Task: estimate the PBEsol + non-self-consistent spin-orbit coupling on rescaled r2SCAN geometries result for a free-standing 1.74 nm thick (110) film of TaC in No. 225 (11 atomic layers, 300 K, current along [001]) (remark: not checked against measurements).
Answer: width-normalized ballistic conductance 17.6 G₀/nm, ballistic conductance per unit area 0.788 ×10¹⁵ S/m², specific ballistic conductance (G/A) divided by its bulk value 0.831 and conductivity normalised by its bulk value at the same constant τ 0.620

Q: What does PBEsol on rescaled r2SCAN geometries give for a free-standing 3.11 nm thick (10-10) film of Re in No. 194 (26 atomic layers, both faces Re-terminated and cut 0.80 Å above the next layer, 300 K, current along [1-210]) (remark: not checked against measurements)?
A: The Sharvin conductance per unit width with E$_{F}$ shifted by -0.2 eV is 43.9 G₀/nm, the Sharvin conductance per unit width with E$_{F}$ shifted by -0.1 eV is 40.4 G₀/nm, the Sharvin conductance per unit width with E$_{F}$ shifted by +0.1 eV is 41.1 G₀/nm and the Sharvin conductance per unit width with E$_{F}$ shifted by +0.2 eV is 41.0 G₀/nm.

Q: What does RPBE on rescaled r2SCAN geometries give for a free-standing 1.69 nm thick (110) film of ScAl$_{2}$ in No. 227 (13 atomic layers, both faces Al-terminated, 300 K, current along [1-10]) (remark: not checked against measurements)?
A: The Sharvin conductance per unit width with E$_{F}$ shifted by -0.2 eV is 11.7 G₀/nm, the Sharvin conductance per unit width with E$_{F}$ shifted by -0.1 eV is 10.6 G₀/nm, the Sharvin conductance per unit width with E$_{F}$ shifted by +0.1 eV is 8.85 G₀/nm and the Sharvin conductance per unit width with E$_{F}$ shifted by +0.2 eV is 8.15 G₀/nm.

Q: What does RPBE on rescaled r2SCAN geometries give for a free-standing 1.09 nm thick (112) film of NbP in No. 109 (10 atomic layers, unlike faces with the top one Nb-terminated, with 3.4 N atoms/nm² adsorbed in an ordered layer on the top face, 300 K, current along [11-1]) (remark: not checked against measurements; functionals differ widely on its moments)?
A: The width-normalized ballistic conductance is 2.29 G₀/nm, the ballistic conductance per unit area is 0.162 ×10¹⁵ S/m², the specific ballistic conductance (G/A) divided by its bulk value is 4.38, the conductivity normalised by its bulk value at the same constant τ is 2.29, the percentage of ballistic conductance carried by majority-spin electrons is 48 % and the ballistic conductance relative to the clean film along the same crystal direction is 0.998.